{"compound": "Hf3Zr2", "space_group": "C2/m", "system": "(001) surface, 14.5 Å film", "method": "PBE", "average nearest-neighbour interatomic distance [Å]": 3.089, "geometric slab thickness excluding atomic radii [Å]": 13.77, "shortest interatomic distance [Å]": 2.989}
{"compound": "molysite (FeCl₃)", "system": "sheet, 1 layer", "method": "HSE06", "remark": "not the ground state", "maximum site-projected spin moment [μ_B]": 4.124}
{"compound": "NaAlSi (sodium aluminum silicide)", "space_group": "P4/nmm, No. 129", "system": "Vac_Na[0] center, 24-atom cell", "method": "r²SCAN", "average outward breathing displacement of the defect's nearest neighbours [Å]": -0.051, "largest host-atom relaxation distance [Å]": 0.129}
{"compound": "NbWS₃Se", "space_group": "P1, No. 1", "system": "Vac_S[0] center (site 6 of 6), 24-atom cell", "method": "rVV10", "density of states within about 0.4 eV of the Fermi energy [states/eV per atom]": 0.420}
{"compound": "ordered W₀.₅Mo₀.₅Se₂", "space_group": "P6̄m2, No. 187", "system": "Se_Mo[0] center, 24-atom cell, from the pure elements", "method": "PBE+D3(BJ)", "defect formation enthalpy ΔHf [eV]": 5.09}
{"compound": "(112̄0)-oriented ordered In₀.₂₅Ga₀.₇₅P surface", "space_group": "P3m1, No. 156", "system": "7.9 Å film", "method": "PBE", "surface energy [J/m2]": 0.55}
{"compound": "ordered Hf₀.₅Ti₀.₅N", "space_group": "P4/nmm, No. 129", "method": "PET-OMAD-S (machine-learned potential)", "atomic volume [A^3/atom]": 10.5}
{"compound": "ZrMoIr₂Si₂ (zirconium molybdenum iridium silicide)", "space_group": "Pmn2₁, No. 31", "system": "Pt_Ir center (site 1 of 2), 1 in 8", "method": "r²SCAN", "density of states within about 0.4 eV of the Fermi energy [states/eV per atom]": 0.480}
{"compound": "Ge₄O₂SeTe", "space_group": "Pm, No. 6", "method": "rVV10", "ΔHf [eV per atom]": -0.63}
{"compound": "Zn5S4Te", "space_group": "I-4m2", "system": "(100) surface, 7.8 Å film", "method": "optB86b-vdW", "E_vac − E_VBM [eV]": 5.19}
{"compound": "Sc₂InGaSi₄O₁₄", "space_group": "C2, No. 5", "method": "HSEsol", "theoretical Eg [eV]": 5.66}
{"compound": "SiGeAs₂O", "space_group": "P2₁, No. 4", "method": "PBEsol", "mh* (harmonic average over directions) [m₀]": 0.499, "mixing enthalpy with respect to Cmc21 Si₂As₂O and Cmc21 Ge₂As₂O [meV per atom]": -7.310}
{"compound": "B2 MnPd", "space_group": "Pm3̄m, No. 221", "system": "Mn_Pd[0] center, 32-atom cell", "method": "PBE", "density of states within about 0.4 eV of the Fermi energy [states/eV per atom]": 0.662, "near-EF spin polarization [%]": -6.69, "net spin magnetisation per cell [μ_B]": 3.272, "maximum site-projected spin moment [μ_B]": 3.907}
{"compound": "ZrP (zirconium phosphide)", "space_group": "Fm3̄m, No. 225", "system": "Vac_P[0] center, 32-atom cell, P-rich", "method": "BLYP", "remark": "doubtful: it includes the strain energy of another functional's geometry", "defect formation enthalpy ΔHf [eV]": 2.26}
{"compound": "WMoS3Se", "space_group": "P3m1", "system": "Bi substituting for Se, 1 in 4", "method": "PBE+D3(BJ)", "substitution energy E_sub [eV]": 2.10}
{"compound": "TiSi2O6", "space_group": "C2", "method": "rigid-ion Morse (force field)", "atomic volume [A^3/atom]": 14.4}
{"compound": "Hg2SSe", "space_group": "P3m1", "method": "HSE06", "theoretical HOMO-LUMO gap [eV]": 0.000}
{"compound": "Ta₃Al₅ intermetallic", "space_group": "Pmmm, No. 47", "method": "rSCAN", "density of states within about 0.4 eV of the Fermi energy [states/eV per atom]": 0.451}
{"compound": "SnGeSeTe", "space_group": "Pmc2₁, No. 26", "system": "sheet, 2 layers", "method": "HSE06@PBE", "remark": "doubtful", "CBM depth below vacuum [eV]": 3.37}
{"compound": "TaNbO₅ (tantalum niobium oxide)", "space_group": "Pmc2₁, No. 26", "system": "Vac_O[0] center (next to 1 Nb and 1 Ta), 28-atom cell", "method": "LDA", "remark": "doubtful", "net spin magnetisation per cell [μ_B]": 0.271, "maximum site-projected spin moment [μ_B]": 0.075}
{"compound": "PtTe₂ (platinum telluride)", "system": "P_Te center in a sheet, 12.5% P", "method": "LDA", "remark": "doubtful", "net spin magnetisation per cell [μ_B]": 0.066, "maximum site-projected spin moment [μ_B]": 0.018}
{"compound": "CdI2-type HfSe₂", "system": "sheet, 5 layers", "method": "LDA", "E_vac − E_VBM [eV]": 5.52}
{"compound": "(112̄0)-oriented BeGePAs surface", "space_group": "R3m, No. 160", "system": "5.7 Å film", "method": "MACE-MPA-0 (machine-learned potential)", "surface energy [J/m2]": 0.63}
{"compound": "chalcopyrite ZnSiP₂", "space_group": "I4̄2d, No. 122", "method": "SevenNet-0 (machine-learned potential)", "atomic volume [A^3/atom]": 19.3}
{"compound": "Ga4AsN3", "space_group": "P-43m", "system": "Si substituting for Ga, 1 in 16", "method": "PBEsol", "remark": "doubtful", "net spin magnetisation per cell [μ_B]": 0.219, "maximum site-projected spin moment [μ_B]": 0.006}
{"compound": "Ti₂NbN₃ (titanium niobium nitride)", "space_group": "I4/mmm, No. 139", "system": "W_Nb center, 1 in 5", "method": "r²SCAN", "unit-cell parameter a [Å]": 3.041, "c [Å]": 12.88, "doped-site bond distance d_avg, averaged over the 6 nearest neighbours [Å]": 2.151, "relative variation of the volume per atom [%]": -0.527}
{"compound": "(101̄0)-oriented CdI2-type RhTe₂ surface", "system": "13.5 Å film", "method": "PBEsol", "remark": "doubtful", "density of states within about 0.2 eV of the Fermi energy [states/eV per atom]": 0.562}
{"compound": "AlN (aluminum nitride)", "space_group": "F4̄3m, No. 216", "system": "(110) facet, 7.8 Å film", "method": "PBEsol+D3", "E_vac − E_VBM [eV]": 5.52, "experiment": "AlN (P63mc): ionisation energy = 9.5 eV (air-exposed epitaxial film, unchanged after sputter and anneal, synchrotron ARUPS)"}
{"compound": "ZrTi₂N₃ (zirconium titanium nitride)", "space_group": "P3̄m1, No. 164", "system": "(101̄0) facet, 10.6 Å film", "method": "r²SCAN", "surface energy [J/m2]": 2.66}
{"compound": "AlIn₃Sb₂As₂", "space_group": "Cmm2, No. 35", "method": "PBEsol", "ΔHf [eV per atom]": -0.14}
{"compound": "ordered W₀.₅Mo₀.₅O₃", "space_group": "Pm, No. 6", "system": "sheet, 1 layer", "method": "PBE0@PBE", "theoretical Eg [eV]": 3.44}
{"compound": "Ta₂WTiSi₄ (tantalum tungsten titanium silicide)", "space_group": "Pmm2, No. 25", "system": "Sc_Ta center (next to 6 Si, 2 Ta and 4 W), 1 in 8", "method": "PBE", "unit-cell parameter a [Å]": 3.055, "lattice constant b [Å]": 8.104, "c [Å]": 5.025, "doped-site bond distance d_avg, averaged over the 12 nearest neighbours [Å]": 2.841, "relative variation of the volume per atom [%]": 0.273}